First-principles data

Calculations on KPbVO4 (potassium lead vanadium oxide) (Pnma) with r²SCAN shifted to the HSE06 gap yield a n(0) of 2.04, a clamped-ion dielectric permittivity ε(∞) of 4.16, a refractive index n (λ = 589 nm) of 2.10, a birefringence in the long-wavelength limit of 0.009, a birefringence at 589 nm of 0.013 and a V-number of 23.

With r²SCAN shifted to the HSE06 gap, we obtain for Sr10MgRu4O20 (I4/m) a n(0) of 2.73, a clamped-ion dielectric permittivity ε(∞) of 7.45, a refractive index n (λ = 589 nm) of 1.84, a birefringence in the long-wavelength limit of 0.705, a birefringence at 589 nm of 0.477 and a direct absorption edge (α = 1 μm⁻¹) of 1.16 eV.

With r²SCAN shifted to the HSE06 gap, we obtain for BaVO6I (P1) a n(0) of 2.03, a clamped-ion dielectric permittivity ε(∞) of 4.11, a refractive index n (λ = 589 nm) of 2.09, a birefringence in the long-wavelength limit of 0.285, a birefringence at 589 nm of 0.330 and a V-number of 21.

With r²SCAN shifted to the HSE06 gap, we obtain for MoPr2B2O9 (P-1) a n(0) of 1.91, a clamped-ion dielectric permittivity ε(∞) of 3.64, a refractive index n (λ = 589 nm) of 1.94, a birefringence in the long-wavelength limit of 0.080, a birefringence at 589 nm of 0.086 and a V-number of 38.

With r²SCAN+rVV10 shifted to the HSE06 gap, we obtain for Cs2NaTlCl4 (cesium sodium thallium chloride) (P2/m) a n(0) of 1.72, a clamped-ion dielectric permittivity ε(∞) of 2.96, a refractive index n (λ = 589 nm) of 1.75, a birefringence in the long-wavelength limit of 0.015, a birefringence at 589 nm of 0.016 and a V-number of 31.

Calculations on RbNpF6 (R-3) with r²SCAN shifted to the HSE06 gap yield a n(0) of 1.54, a clamped-ion dielectric permittivity ε(∞) of 2.38, a refractive index n (λ = 589 nm) of 1.56, a birefringence in the long-wavelength limit of 0.030, a birefringence at 589 nm of 0.031 and a V-number of 56.

Calculations on AgNpBr6 (silver neptunium bromide) (C2/m) with r²SCAN+rVV10 shifted to the HSE06 gap yield a n(0) of 2.46, a clamped-ion dielectric permittivity ε(∞) of 6.07, a refractive index n (λ = 589 nm) of 2.03, a birefringence in the long-wavelength limit of 0.585, a birefringence at 589 nm of 0.548 and a direct absorption edge (α = 1 μm⁻¹) of 1.21 eV.

With r²SCAN shifted to the HSE06 gap, we obtain for Ca2SiS4 (P21) a n(0) of 2.18, a clamped-ion dielectric permittivity ε(∞) of 4.74, a refractive index n (λ = 589 nm) of 2.25, a birefringence in the long-wavelength limit of 0.031, a birefringence at 589 nm of 0.035 and a V-number of 22.

With r²SCAN shifted to the HSE06 gap, we obtain for MoCs2C2O4S5 (Pna21) a n(0) of 2.00, a clamped-ion dielectric permittivity ε(∞) of 3.99, a refractive index n (λ = 589 nm) of 2.12, a birefringence in the long-wavelength limit of 0.077, a birefringence at 589 nm of 0.090 and a direct absorption edge (α = 1 μm⁻¹) of 2.48 eV.

Calculations on KScSnBr6 (P-31c) with r²SCAN+rVV10 shifted to the HSE06 gap yield a n(0) of 1.97, a clamped-ion dielectric permittivity ε(∞) of 3.86, a refractive index n (λ = 589 nm) of 2.06, a birefringence in the long-wavelength limit of 0.103, a birefringence at 589 nm of 0.142 and a V-number of 13.

With r²SCAN shifted to the HSE06 gap, we obtain for GdPb2SbO6 (C2/m) a n(0) of 2.26, a clamped-ion dielectric permittivity ε(∞) of 5.11, a refractive index n (λ = 589 nm) of 2.34, a birefringence in the long-wavelength limit of 0.012, a birefringence at 589 nm of 0.017 and a V-number of 21.

With r²SCAN+U+rVV10 shifted to the HSE06 gap, we obtain for Rb2InCrBr6 (rubidium indium chromium bromide) (Fm-3m) a n(0) of 3.41, a clamped-ion dielectric permittivity ε(∞) of 11.7, a direct absorption edge (α = 1 μm⁻¹) of 0.67 eV, a calculated energy difference ΔE (absorption onset minus band gap) of 0.01 eV, a direct absorption edge (α = 10 μm⁻¹) of 0.77 eV and an ideal solar conversion efficiency of a 0.5 micron thick PV cell without phonon-assisted absorption of 21.2 %.